Simulation summary

Formula  Symmetry  Theory  Result
Rb2Li2PuO6  R-3m  DFT (r2SCAN)  magnitude of the Li quadrupole coupling constant 0.405 MHz; highest pure quadrupole resonance frequency of lithium 0.203 MHz; electric field gradient Vzz at O 5.64 ×10²¹ V/m²; EFG asymmetry parameter η at the O site 0.03; magnitude of the O quadrupole coupling constant 3.49 MHz; highest pure quadrupole resonance frequency of oxygen 1.05 MHz
AmGe2VO7  C2  hybrid DFT (HSE06)  magnitude of the largest Am magnetic moment within atomic spheres 5.40 Bohr magnetons; magnitude of the largest V magnetic moment within atomic spheres 1.54 Bohr magnetons